DFT results

| Crystal | Space group | experiment | Theory | Result |
|---|---|---|---|---|
| RhCo₃As₄ | #6 | - | r2SCAN meta-GGA | Drude plasma frequency 3.35 eV; root-mean-square Fermi velocity 4.42 ×10⁵ m/s; interconnect figure of merit ρλ 20.5 ×10⁻¹⁶ Ω m²; smallest intraband plasma frequency 2.52 eV; maximum plasma frequency 4.23 eV; product of resistivity and electron mean free path along the most favourable axis 12.9 ×10⁻¹⁶ Ω m² |
| Ni₉La₂Sb | #65 | - | r2SCAN meta-GGA | mean atoms-in-molecules (AIM) charge on La 1.44 e; mean atoms-in-molecules (AIM) charge on Ni -0.30 e; mean atoms-in-molecules (AIM) charge on Sb -0.18 e |
| CuNiHfSi₂ | #119 | - | r2SCAN meta-GGA | Drude plasma frequency 4.36 eV; root-mean-square Fermi velocity 6.33 ×10⁵ m/s; interconnect figure of merit ρλ 16.8 ×10⁻¹⁶ Ω m²; smallest intraband plasma frequency 4.23 eV; maximum plasma frequency 4.42 eV; product of resistivity and electron mean free path along the most favourable axis 16.6 ×10⁻¹⁶ Ω m² |
| NiLaAs₂ | #63 | - | r2SCAN meta-GGA | 5d-projected electron count per La site in the occupied bands 2.1; 4f-projected electron count per La site in the occupied bands 0.2; occupied La 4f band center relative to the Fermi level -1.86 eV; 3d-projected electron count per Ni site in the occupied bands 8.8; occupied Ni 3d band center relative to the Fermi level -2.23 eV; 4s-projected electron count per As site in the occupied bands 1.6 |
| AlHf₄GeC₂ | #187 | - | r2SCAN meta-GGA | B_0 154 GPa |
| Mg₄GeSe₆ | #9 | - | r2SCAN+rVV10 | formation energy -1.12 eV atom⁻¹ |
| HfFeSbO₆ | #102 | - | r2SCAN+U | B_0 211 GPa |
| Al₃PdLa₂ | #194 | - | r2SCAN meta-GGA | Re(ε) at 633 nm -2.4; ε_2 at 633 nm 26 |
| alpha-zirconium diiodide | - | ZrI2 (phase not stated): formation enthalpy -259 kJ/mol (298 K) | r2SCAN+rVV10 | energy above the convex hull 0.0 meV/atom; cohesive energy 4.01 eV atom⁻¹; density ρ 5.94 g/cc; ΔE_f with SOC -1.030 eV atom⁻¹ |
| Y4In3Ga | P4/mmm | - | r2SCAN meta-GGA | unscreened Drude plasma energy 3.57 eV; minimum unscreened ħω_p over polarizations 3.12 eV; lowest plasmon frequency 12.73 eV; plasmonic quality factor −ε_1/ε_2 at 633 nm 0.11; solar-weighted absorptance of an optically thick sample 39 %; visible transmittance T_vis at a film thickness of 10 nm 18 % |
| calcium plumbate | #55 | - | r2SCAN meta-GGA | b-axis hole effective mass 1.2 m_e; effective mass of holes in the a direction 4.0 m_e; hole effective mass along the c axis 4.7 m_e |
| SnPbBa | #156 | - | r2SCAN meta-GGA | nearest-neighbour Pb–Sn distance 3.04 Å; nearest-neighbour Ba–Sn distance 3.50 Å |
| SnPd₂Zr₂Ge | #6 | - | r2SCAN meta-GGA | cell volume per atom 20.3 Å³ per atom |
| Ca3Mg7Al2 | R-3m | - | r2SCAN meta-GGA | interband contribution to ε_2 at 3 eV 5.9; interband contribution to ε_2 at 5 eV 2.6 |
| LaZnSi2 | I41/amd | - | r2SCAN meta-GGA | density of states at the Fermi level 0.32 per eV per atom |
| WFr₂F₇ | #15 | - | r2SCAN+U | cell volume per atom 19.6 Å³ per atom |